Calculations on MoO2Cl2 adsorbed on a full inhibitor layer of acetic acid (bound by AcOH + OH* → C2H3O2* + H2O; 3.4 per nm²) on amorphous SiO2 with 4.1 OH per nm² (1.45 nm² cell, gas at 10 Pa) with transition-state theory on HSE06-D3(BJ)//r²SCAN+rVV10 (remark: not checked against measurements; one patch of a glass that a learned potential made; the slab has a lower form; with estimated vibrations) yield a log10(equilibrium coverage) of the molecularly adsorbed species at 400 °C, as a fraction of sites and with reactions neglected of -7.9.